Calculated properties

HfNb2CN2 (P3m1) was studied in DFT-LDA, where its cell volume per atom equals 10.8 A^3/atom.
TiNbCo<sub>2</sub>Si<sub>2</sub> (P2<sub>1</sub>/m) was studied in DFT (PBE), where its electronic density of states near the Fermi level (within about 0.4 eV) equals 0.684 states/eV per atom.
Mn<sub>3</sub>Ge (P6<sub>3</sub>/mmc) was studied in DFT (PBE) (remark: doubtful), where its electronic density of states near the Fermi level (within about 0.2 eV) equals 0.920 states/eV per atom and its spin polarization near the Fermi level equals 24.97 %.
hcp lutetium was studied in DFT (PBEsol), where its resistivity–mean free path product in the basal plane equals 13.49 10⁻¹⁶ Ω m² and its c-axis resistivity scaling figure of merit (ρ<sub>0λ</sub>) equals 5.814 10⁻¹⁶ Ω m².
In<sub>3</sub>PAsSb (Cm) was studied in DFT (r2SCAN), where its formation energy equals -0.31 eV per atom.
CaRuO<sub>2</sub>Se (P4/mmm) was studied in DFT (PBE), where its cell volume per atom equals 16.3 A^3/atom.
GaB5N3P3 (P-6m2) (at 0.5 GPa) was studied in rev-vdW-DF2, where its electron effective mass equals 0.34 mₑ.
HfSi<sub>4</sub>C<sub>5</sub> (I-4) was studied in DFT (PBEsol), where its lowest zone-centre optic mode frequency (negative when imaginary) equals 200.3 cm^-1, its orientationally averaged electronic relative permittivity ε<sub>r</sub>,∞ equals 9.600 and its zero-frequency electronic refractive index (directional average) equals 3.098.